Calculated properties

Crystal	Space group	Method	Remark	Energy of mixing from Lu2GaAlO6 and Sc2GaAlO6 in the R3 structure [meV/atom]
LuScGaAlO6	R3	PBE0	doubtful: it includes the strain energy of another functional's geometry	4.482